TiN(111), with a full layer of O in the places of the next N, and H on one O in three, band of the skeletal bend at Ti bonded to three N and three O (mixed with the motion of the slab's own bonds; 4 modes per cell), 0.9 nm² cell | r2SCAN+rVV10 (remark: such values missed their lab check in r2SCAN+rVV10; an idealized termination; less sure, as it couples to atoms that were held) | harmonic vibrational frequency of the band's lowest mode: 304 cm⁻¹ | harmonic wave number of the uppermost mode in the band: 320 cm⁻¹
dissociation of adsorbed AlH2 into adsorbed AlH and H on the Al/Ru-terminated RuAl(110) surface | harmonic transition-state theory on optB88-vdW//rev-vdW-DF2 (remark: the same calculation in rev-vdW-DF2 missed its lab check on barriers) | log₁₀ of the forward rate constant kf (s⁻¹) at 200 °C: 12.8 | log₁₀ of the forward rate constant kf (s⁻¹) at 300 °C: 12.9 | log₁₀ of the forward rate constant kf (s⁻¹) at 400 °C: 12.9 | log10(k_rev/s⁻¹) at 300 °C, per site at unit coverages: 12.4
2H-WSe2 (space group P63/mmc) with V replacing 4.17% of the W atoms (6.7×10²⁰ cm⁻³), periodically doped bulk layered solid, neutral dopants, cell held at the pristine r2SCAN+rVV10 size and shape, no spin-orbit interaction | LAK on r2SCAN+rVV10 geometries (remark: the same calculation in HSE06 missed its lab check) | calculated Eg(doped) − Eg(undoped), taken between host-like band edges: -0.058 eV
Cu2Al3 in P-3m1, free-standing 0.82 nm thick (11-20) film, 4 atomic layers, 300 K, current along [1-100] | RPBE on rescaled r2SCAN geometries (remark: not checked against measurements) | ballistic conductance per unit width: 6.32 G₀/nm | ballistic electrical conductance divided by cross-section area: 0.586 ×10¹⁵ S/m² | ballistic G/A as a fraction of the bulk value: 0.948 | (σ/τ)/(σ/τ)_bulk at equal constant τ: 0.764
TiSi2 in Cmcm, interstitial chlorine diffusion, kick-out of Si by Cl, highest saddle point for 3D diffusion, Cl coordinated by 3 Si and 4 Ti, host Si atoms displaced from their lattice sites | r2SCAN (remark: rough, from a coarse k-mesh) | trace of the relaxation volume tensor: 29.1 Å^3
fluorinated (-111)-oriented slab of monoclinic HfO2 with 18.3 × 10¹⁴ fluorine atoms per cm², reaction Hf(OCH3)* + 3 F* → Hf vacancy + HfF3(OCH3)(g) at a top Hf atom (originally bonded to 6 F; already out on the surface, 6.3 Å from its lattice site), on a reconstructed surface, cell area 1.31 nm² | RPBE//r2SCAN+rVV10 (remark: not checked against measurements; includes a rearrangement of the surface; the surface has many rebuilt forms, and lower ones may exist; the surface is metastable, as it has a lower form) | desorption energy (E_des) of the etch product: -0.12 eV
H2* → 2 H* on Al/Co-terminated CoAl(110) with 3.3 N(CH3)2 per nm² preadsorbed, slab cell with a surface area of 0.91 nm² | harmonic transition-state theory on RPBE//rev-vdW-DF2 (remark: the saddle is mainly another motion than the bond's breaking) | log₁₀ of the forward rate constant kf (s⁻¹) at 200 °C: 9.7 | log₁₀ of the forward rate constant kf (s⁻¹) at 300 °C: 10.1 | log₁₀ of the forward rate constant kf (s⁻¹) at 400 °C: 10.4 | log10(k_rev/s⁻¹) at 300 °C, per site at unit coverages: 1.5 | log10 γ (reaction probability per gas-phase collision with the surface, no blocking by the layer, 300 °C): -2.8
bare W(110) surface, one impact of a neutral 50 eV Ar atom, incident angle 75° (0° = normal), undeflected path 1.79 Å from one W and 1.24 Å from a second, both in the top layer, sample at 0 K, depths referenced to the topmost host atom, negative outward | r2SCAN molecular dynamics (remark: one trajectory, not a mean) | E_kin of the slab at 0.8 fs: 0.00 eV | E_kin of the slab at 5 fs: 0.00 eV | E_kin of the slab at 9.2 fs: 0.00 eV | E_kin of the slab at 13.4 fs: 0.00 eV | E_kin of the slab at 17.6 fs: 0.00 eV | E_kin of the slab at 21.8 fs: 0.00 eV